Simulation summary

Compound, Symmetry, Case, Functional, E_f [eV atom⁻¹], experimental value
TlAg2AsS4, #121, -, r²SCAN, -0.2, -
La3Cu2GaO9, P-3c1, -, r2SCAN+U, -2.5, -
Hf2Zr2Mo3Mn5, #166, -, r²SCAN, -0.1, -
WNiCu2, P4/nmm, -, r²SCAN, 0.1, -
Al4GeC2, #143, -, r²SCAN, 0.0, -
Sc3GaO4, #147, -, r²SCAN, -3.2, -
La3AlO, #221, -, r2SCAN+rVV10, -1.5, -
Ti3NiN, #63, -, r²SCAN, -1.1, -
LuCu3O4, #223, -, r2SCAN+U, -1.6, -
CuTiSe2, #156, -, r2SCAN+rVV10, -0.8, -
GeSe2S, #154, -, r²SCAN, -0.2, -
Ag5SbPON, #1, -, r2SCAN+rVV10, -0.4, -
AlTa3N6, #206, -, r2SCAN+rVV10, -1.3, -
NiRh3Al4, #139, -, r²SCAN, -1.0, -
Hf2GeO6, I41/a, -, r²SCAN, -3.1, -
MoO2, #62, no spin, r²SCAN, -2.0, MoO2 (P21/c): formation enthalpy -2.034 eV/atom (298 K)
Gd2InGe2, P4/mbm, -, r²SCAN, -0.8, -
LaCrNbO7, #2, no spin, r2SCAN+rVV10, -2.8, -
SrSc2TiS6, #14, -, r²SCAN, -2.0, -
MgCdZnO3, #33, -, r²SCAN, -1.9, -
NbFe2Rh3, C2/m, -, r²SCAN, -0.3, -
ScCo2Si, #225, -, r²SCAN, -0.5, -
NaCoAs, P4/nmm, -, r²SCAN, -0.3, -
LiSiON, Pca21, -, r²SCAN, -2.0, -
Ti3Cu3Sb4, P21/c, -, r2SCAN+rVV10, -0.3, -
NiZrF6, #148, -, r2SCAN+U, -3.4, -
Au5BO4, #13, -, r²SCAN, -0.6, -
CuZnO2, #12, -, r2SCAN+U, -1.2, -
CaFe2ScN3, P21/m, -, r²SCAN, -0.9, -
KMn2S2, #139, -, r2SCAN+rVV10, -1.1, -
LiAl(SeO4)2, #81, -, r²SCAN, -1.4, -
CrVBO5, #15, -, r²SCAN, -2.5, -